Formula & Symmetry & Case & Theory & Remark & Result & measured \\
\hline
ordered Sn$_{0.5}$Si$_{0.5}$O$_2$ & C222$_1$, #20 & - & MACE-MPA-0+D3(BJ) (machine-learned potential) & - & volume per atom 16.0 Å^3/atom & - \\
Hf2SnO6 & P-3m1 & at 5 GPa & PBEsol & - & volumetric change -1.932 % & - \\
ordered In$_{0.5}$Ga$_{0.5}$N & Cm, #8 & [100], [010] shear strain component = +5.4% & PBEsol & - & mean nearest-neighbour (NN) spacing 1.996 Å; shortest Ga–neighbor distance in the first coordination shell 1.922 Å; largest Ga–ligand distance in the first coordination shell 2.032 Å & - \\
ZrGeSi$_2$O$_8$ & P3, #143 & under 2 GPa pressure & r²SCAN & - & calculated VBM–CBM gap 5.33 eV & - \\
ordered KTa$_{0.5}$Nb$_{0.5}$O$_3$ & Amm2, #38 & - & PBEsol & - & lowest optical phonon frequency at Γ (imaginary shown as negative) -124.2 cm-1; one-third of the trace of the high-frequency dielectric tensor 5.731; directionally averaged long-wavelength refractive index 2.394 & KTa0.5Nb0.5O3 (alloy): refractive index 2.275 (film, at 488 nm) \\
MoSeTe & Pm, #6 & - & HSE06@PBE & - & calculated minimum direct energy gap 1.227 eV & - \\
BiSb$_3$S$_6$ & - & sheet & PBE & doubtful & ionization energy 6.02 eV & - \\
WO$_2$ & P4$_2$/mnm, #136 & in the unit cell of HfO$_2$ & AM05 & - & density of states within about 0.2 eV of the Fermi energy 0.849 states/eV per atom & - \\
Mo$_4$Fe$_2$C & Fd-3m, #227 & - & PBE & - & calculated lowest unoccupied minus highest occupied band energy on the Brillouin-zone sampling grid (can exceed the band gap, 0 if smaller than 0.1 eV) 0.00 eV & - \\
SnZnS$_2$ & P-6m2, #187 & - & HSE06@PBE & - & calculated minimum direct energy gap 2.209 eV & - \\
Li$_2$HfN$_2$ & P-3m1, #164 & - & LDA & - & calculated minimum direct energy gap 2.546 eV & - \\
GeS$_2$ & - & sheet, ε$_{yy}$ = +3%, other strain components zero, y in-plane and ⊥ shortest lattice vector & PBEsol & - & ionization energy 5.60 eV & - \\